Computed values

r2SCAN+rVV10 shifted to the HSE06 gap predicts that Rb3Ho2SbTe6 (No. 12) has a refractive index at long wavelengths of 2.75, an electronic permittivity of 7.59, a refractive index at 589 nm of 3.26, a birefringence at long wavelengths of 0.265, a birefringence at 589 nm of 0.551 and an onset of direct absorption at 1 per μm of 2.60 eV. r2SCAN shifted to the HSE06 gap + spin-orbit coupling gives Ba2PaScAs4 (No. 10) a refractive index at long wavelengths of 3.67, an electronic permittivity of 13.5, a refractive index at 589 nm of 3.54, a birefringence at long wavelengths of 0.194, a birefringence at 589 nm of 0.520 and an onset of direct absorption at 1 per μm of 0.63 eV. r2SCAN+rVV10 shifted to the HSE06 gap gives MnSnS4 (P2/m) a refractive index at long wavelengths of 3.20, an electronic permittivity of 10.3, a refractive index at 589 nm of 3.79, a birefringence at long wavelengths of 0.539, a birefringence at 589 nm of 0.765 and an onset of direct absorption at 1 per μm of 1.45 eV. r2SCAN+rVV10 shifted to the HSE06 gap predicts that Ge(SO4)2 (No. 15) has a refractive index at long wavelengths of 1.63, an electronic permittivity of 2.66, a refractive index at 589 nm of 1.64, a birefringence at long wavelengths of 0.067, a birefringence at 589 nm of 0.071 and a Abbe number of 69. r2SCAN shifted to the HSE06 gap predicts that SrPbF6 (No. 225) has a refractive index at long wavelengths of 1.38, an electronic permittivity of 1.91, a refractive index at 589 nm of 1.39, a Abbe number of 53, an onset of direct absorption at 1 per μm of 6.59 eV and a computed onset above band gap of 0.54 eV. r2SCAN+rVV10 shifted to the HSE06 gap predicts that C10H10Cl10Cu3N2 (No. 2) has a refractive index at long wavelengths of 1.83, an electronic permittivity of 3.33, a refractive index at 589 nm of 1.89, a birefringence at long wavelengths of 0.391, a birefringence at 589 nm of 0.472 and a Abbe number of 15. r2SCAN+U shifted to the HSE06 gap predicts that RbMgUBr6 (No. 163) has a refractive index at long wavelengths of 1.74, an electronic permittivity of 3.02, a refractive index at 589 nm of 1.79, a birefringence at long wavelengths of 0.031, a birefringence at 589 nm of 0.040 and a Abbe number of 17. r2SCAN shifted to the HSE06 gap predicts that CaZr(PO4)2 (No. 62) has a refractive index at long wavelengths of 1.71, an electronic permittivity of 2.92, a refractive index at 589 nm of 1.73, a birefringence at long wavelengths of 0.047, a birefringence at 589 nm of 0.049 and a Abbe number of 55. r2SCAN shifted to the HSE06 gap + spin-orbit coupling predicts that LiBiPt2O4 (No. 129) has a refractive index at long wavelengths of 3.02, an electronic permittivity of 9.11, a refractive index at 589 nm of 3.89, a birefringence at long wavelengths of 0.137, a birefringence at 589 nm of 0.489 and an onset of direct absorption at 1 per μm of 1.88 eV. r2SCAN shifted to the HSE06 gap gives Sn3W(PO4)6 (R3) a refractive index at long wavelengths of 1.70, an electronic permittivity of 2.91, a refractive index at 589 nm of 1.74, a birefringence at long wavelengths of 0.003, a birefringence at 589 nm of 0.004 and a Abbe number of 27. r2SCAN shifted to the HSE06 gap gives NH4RbSO4 (No. 62) a refractive index at long wavelengths of 1.54, an electronic permittivity of 2.37, a refractive index at 589 nm of 1.55, a birefringence at long wavelengths of 0.016, a birefringence at 589 nm of 0.017 and a Abbe number of 84. r2SCAN shifted to the HSE06 gap predicts that RbIF6 (No. 148) has a refractive index at long wavelengths of 1.66, an electronic permittivity of 2.76, a refractive index at 589 nm of 1.70, a birefringence at long wavelengths of 0.018, a birefringence at 589 nm of 0.014 and a Abbe number of 26. r2SCAN+rVV10 shifted to the HSE06 gap predicts that C10H12MnO4P (No. 2) has a refractive index at long wavelengths of 1.82, an electronic permittivity of 3.33, a refractive index at 589 nm of 1.87, a birefringence at long wavelengths of 0.047, a birefringence at 589 nm of 0.052 and a Abbe number of 27. r2SCAN+rVV10 shifted to the HSE06 gap gives ZrSnTe3 (No. 62) a refractive index at long wavelengths of 3.78, an electronic permittivity of 14.3, a refractive index at 589 nm of 3.89, a birefringence at long wavelengths of 0.434, a birefringence at 589 nm of 1.074 and an onset of direct absorption at 1 per μm of 0.67 eV. r2SCAN shifted to the HSE06 gap gives SrCa4(PO4)3F (No. 173) a refractive index at long wavelengths of 1.65, an electronic permittivity of 2.72, a refractive index at 589 nm of 1.66, a birefringence at long wavelengths of 0.002, a birefringence at 589 nm of 0.002 and a Abbe number of 75. r2SCAN+rVV10 shifted to the HSE06 gap predicts that Y2SnTe4 (No. 12) has a refractive index at long wavelengths of 3.26, an electronic permittivity of 10.6, a refractive index at 589 nm of 4.34, a birefringence at long wavelengths of 0.191, a birefringence at 589 nm of 0.764 and an onset of direct absorption at 1 per μm of 1.47 eV. r2SCAN shifted to the HSE06 gap + spin-orbit coupling predicts that ThPoO (P4/nmm) has a refractive index at long wavelengths of 3.23, an electronic permittivity of 10.5, a refractive index at 589 nm of 3.62, a birefringence at long wavelengths of 0.568, a birefringence at 589 nm of 0.322 and an onset of direct absorption at 1 per μm of 0.63 eV. r2SCAN+U shifted to the HSE06 gap gives Na2CuMnF8 (No. 12) a refractive index at long wavelengths of 1.51, an electronic permittivity of 2.28, a refractive index at 589 nm of 1.53, a birefringence at long wavelengths of 0.085, a birefringence at 589 nm of 0.098 and a Abbe number of 39. r2SCAN+rVV10 shifted to the HSE06 gap gives Cs2SeBr6 (No. 225) a refractive index at long wavelengths of 2.30, an electronic permittivity of 5.30, a refractive index at 589 nm of 2.59, an onset of direct absorption at 1 per μm of 2.76 eV, a computed onset above band gap of 0.29 eV and an onset of direct absorption at 10 per μm of 2.81 eV. r2SCAN+rVV10 shifted to the HSE06 gap gives Rb2MgSnSe4 (I-42m) a refractive index at long wavelengths of 2.23, an electronic permittivity of 4.99, a refractive index at 589 nm of 2.37, a birefringence at long wavelengths of 0.156, a birefringence at 589 nm of 0.184 and a Abbe number of 11. r2SCAN+rVV10 shifted to the HSE06 gap gives Ba2CaAs2 (No. 14) a refractive index at long wavelengths of 2.68, an electronic permittivity of 7.17, a refractive index at 589 nm of 3.24, a birefringence at long wavelengths of 0.074, a birefringence at 589 nm of 0.146 and an onset of direct absorption at 1 per μm of 2.20 eV. r2SCAN shifted to the HSE06 gap predicts that BaTiO3 (No. 164) has a refractive index at long wavelengths of 2.22, an electronic permittivity of 4.91, a refractive index at 589 nm of 2.30, a birefringence at long wavelengths of 0.039, a birefringence at 589 nm of 0.044 and a Abbe number of 19. When BaTiO3 (P4mm) is measured, the electronic permittivity is 5.76 (square of refractive index). When BaTiO3 (perovskite) is measured, the refractive index is 2.4 (single crystal, n0). When BaTiO3 (phase not stated) is measured, the size of the birefringence is 0.061 (single crystal, at 546 nm, melt-grown, ferroelectric phase). r2SCAN+rVV10 shifted to the HSE06 gap predicts that Fr2RbTaTe4 (I-42m) has a refractive index at long wavelengths of 2.27, an electronic permittivity of 5.13, a refractive index at 589 nm of 2.67, a birefringence at long wavelengths of 0.019, a birefringence at 589 nm of 0.117 and an onset of direct absorption at 1 per μm of 2.15 eV. r2SCAN shifted to the HSE06 gap predicts that Li2TlRhF6 (No. 15) has a refractive index at long wavelengths of 1.67, an electronic permittivity of 2.79, a refractive index at 589 nm of 1.69, a birefringence at long wavelengths of 0.069, a birefringence at 589 nm of 0.078 and a Abbe number of 39.